Calculated properties

Task: estimate the r²SCAN+rVV10 result for a disordered solid solution of Mo$_{0.75}$Hf$_{0.25}$Se$_{2}$ in R3m.
Answer: volume per atom 21.5 Å³ per atom

Q: What does r2SCAN give for a BaBiO$_{2}$I(110) slab in Cmcm (terminated by Ba over I, from the bulk band edges)?
A: The IP is 4.57 eV.

Q: What does r2SCAN give for a (100) slab of tantalum germanide Ta$_{2}$Ge in Pnma (terminated by a half layer of Ge over Ta)?
A: The mean tensile surface stress (τ$_{11}$ + τ$_{22}$)/2 is 4.4 N/m.

Task: estimate the r²SCAN+rVV10 with HSE06 band edges result for Eu on W's site in WMoSe4 in Cmm2 (in the growth that favours it most).
Answer: formation energy with the Fermi level at midgap 3.72 eV

Q: What does r²SCAN+rVV10 give for a (110) slab of cesium silver oxide CsAgO in I4/mmm (terminated by 2 Cs over AgO$_{2}$)?
A: The shift of the outer Cs atoms toward the vacuum, relative to the slab midplane is 0.16 Å.

Q: What does r2SCAN give for a K$_{2}$PO$_{3}$F(100) slab in Pnma (terminated by K over F)?
A: The shift of the outer K atoms toward the vacuum, relative to the slab midplane is -0.17 Å.

Q: What does r2SCAN give for the strontium zirconium oxide SrZrO$_{3}$ in Pnma?
A: The energy above the hull (EAH) is 0.0 meV atom⁻¹, the cohesive energy E$_{c}$ is 6.79 eV per atom and the density ρ is 5.42 g/cm³.
In the lab, SrZrO3 (Pnma) shows a density of 5.46 g/cm³ (orthorhombic-I perovskite, 298 K, theoretical density).

Task: estimate the r²SCAN with HSE06 band edges result for a Mg$_{\mathrm{Y}}$ center in calcium yttrium oxide CaY$_{2}$O$_{4}$ in Cmcm.
Answer: E$_{ZPL}$ (electron capture, initial charge 0) 3.56 eV, Franck–Condon shift for electron capture at charge 0 1.27 eV, mean phonon energy ħω for electron capture at q = 0 46 meV, Huang–Rhys factor (lower bound) for electron capture in the 0 charge state 27.5, classical electron capture barrier for charge state 0 1.04 eV and photoluminescence peak energy for radiative recombination of a conduction-band electron with the defect in charge state 0 2.30 eV

Q: What does r2SCAN give for a (0001) slab of Co-Ga-Sn compound Co$_{2}$Ga$_{2}$Sn in P$\bar{3}$m1 (terminated by Ga over Co)?
A: The sphere-integrated magnetisation of the outermost cobalt atoms is 0.87 μB.

Task: estimate the HSE06 result for a wurtz-stannite AgCd$_{2}$GaSe$_{4}$(100) slab (terminated by AgGaSe$_{2}$ over Se, from the bulk band edges).
Answer: IP 6.12 eV

Q: What does HSE06 give for a Li$_{\mathrm{i}}$ center in monoclinic Ga$_{2}$O$_{3}$?
A: The total magnetic moment in charge state +1 is 0 μB.

Q: What does r2SCAN give for a dilute Ta$_{\mathrm{Ti}}$ center in titanium nitride TiN?
A: The enthalpy of dissolution per solute atom at saturation is 0.48 eV and the volume change ΔV is 2.7 Å³ per solute atom.